r²SCAN+rVV10 gives cubic I6K2Pd (Fm-3m) a formation energy of -0.83 eV per atom.
r²SCAN+U gives monoclinic Br4I2MoW (C2) a formation energy of -0.62 eV per atom.
r²SCAN+rVV10 predicts that Mn4SiTe2 (I4/mmm) has a formation energy of -0.36 eV per atom.
r²SCANh predicts that orthorhombic Na4Se4Si (Pnma) has a formation energy of -1.16 eV per atom.
DFT-r2SCAN gives YbAuIn4 (Cmcm) a formation energy of -0.42 eV per atom.
DFT-PBE predicts that tetragonal B4CeOs4 (P42/n) has a formation energy of -0.41 eV per atom.
r²SCAN+rVV10 predicts that tetragonal Ag2Cs2S4Ti (P42/mcm) has a formation energy of -1.20 eV per atom.
DFT-PBE predicts that Na4BaTe3 (R-3m) has a formation energy of -1.16 eV per atom.
DFT-r2SCAN gives Cs2NaTcCl6 (Fm-3m) a formation energy of -1.76 eV per atom.
DFT-r2SCAN gives tetragonal F4ORbRu (P4/mmm) a formation energy of -2.22 eV per atom.
DFT-r2SCAN predicts that rhombohedral Be4NbSY2 (R3m) has a formation energy of -0.42 eV per atom.
DFT-r2SCAN predicts that cubic Ba2BiInO6 (Fm-3m) has a formation energy of -2.14 eV per atom.
DFT-r2SCAN predicts that tetragonal BaK2SnTe4 (I-42m) has a formation energy of -1.16 eV per atom.
DFT-r2SCAN gives tetragonal As6NiPa3 (P4/nmm) a formation energy of -0.99 eV per atom.
DFT-PBE gives hexagonal BDyIr2 (P6222) a formation energy of -0.68 eV per atom.
DFT-r2SCAN predicts that tetragonal HgMgSiTe4 (I-4) has a formation energy of -0.39 eV per atom.
DFT-r2SCAN gives tetragonal Cu2S4TiZn (I-4) a formation energy of -0.90 eV per atom.
DFT-r2SCAN gives trigonal CoIr2Pd2 (P-3m1) a formation energy of 0.01 eV per atom.
r²SCAN+rVV10 gives tetragonal FeMnPt2 (I4/mmm) a formation energy of -0.52 eV per atom.
DFT-PBE gives Ni5Al3Si2 (R-3m) a formation energy of -0.56 eV per atom.
r²SCANh gives FeSbO4 (I41md) a formation energy of -1.68 eV per atom.
DFT-r2SCAN predicts that monoclinic Cs2I6InSb (C2/m) has a formation energy of -1.01 eV per atom.
DFT-PBE predicts that orthorhombic B2MoTa3 (Fmm2) has a formation energy of -0.49 eV per atom.
HSEsol predicts that tetragonal CsO3TiTl (P4/nmm) has a formation energy of -2.20 eV per atom.